SiO2 on (001) silicon, Si atom (bonded to 3 O at 1.62 to 1.64 Å and 1 Si at 2.48 Å; 1.2 Å from the defect's centre; 2.9 Å into the amorphous SiO2 from the interface) at an O vacancy (charge 0; 3.9 Å into the amorphous SiO2 from the interface) in a stack
functional: r2SCAN ΔSCF on HSE06 geometries
remark: atoms' shifts narrowly missed their lab check; one small model of the interface; the frozen core made Si's shifts 12% too large in test molecules; includes this model's interface dipole
binding-energy shift of the Si 2p photoemission line from its mean position in the defect-free Si interior: 3.39 eV

Si, Al_i, charge +1, atom: Si with 4 Si at 2.36 to 2.42 Å and 1 Al at 2.48 Å, 2.5 Å from the defect
functional: HSE06 ΔSCF on r2SCAN geometries
remark: such values missed their lab check; one k-point can split like atoms by about 0.3 eV; the frozen core may make Si's shifts 10 to 20% too large
Si 2p core-level shift relative to the perfect crystal: 0.66 eV

SiO2 on the polar planes of SiC (4H polytype), Si atom (bonded to 3 O at 1.62 to 1.64 Å and 1 C at 1.87 Å; 3.2 Å from the defect's centre; 1.2 Å into the amorphous SiO2 from the interface at the C face (000-1) of 4H-SiC) at interstitial H (charge 0; spin moment 1 μB; 0.3 Å into the amorphous SiO2 from the interface at the C face (000-1) of 4H-SiC) in a stack
functional: r2SCAN ΔSCF on HSE06 geometries
remark: atoms' shifts narrowly missed their lab check; one small model of the interface; the mean of any spin-split line; the frozen core made Si's shifts 12% too large in test molecules; includes this model's interface dipole
Si 2p core-level shift relative to the mean binding energy inside defect-free 4H-SiC: 1.88 eV

SiO2/Si0.75Ge0.25(001) strained to Si, Si atom (bonded to 1 O at 1.64 Å and 3 Si at 2.31 to 2.34 Å; 2.4 Å into the Si0.75Ge0.25 from the interface) in a stack
functional: r2SCAN ΔSCF on HSE06 geometries
remark: atoms' shifts narrowly missed their lab check; one small model of the interface; the alloy is an ordered stand-in; the frozen core made Si's shifts 12% too large in test molecules
Si 2p BE shift (reference: mean peak position inside the Si0.75Ge0.25): 0.49 eV